First-principles data

crystal; space group; case; functional; computed band gap [eV]
GaCdNO; Pca2_1, orthorhombic; (010)-oriented surface, 13.8-Å-thick slab; DFT-PBEsol; 0.76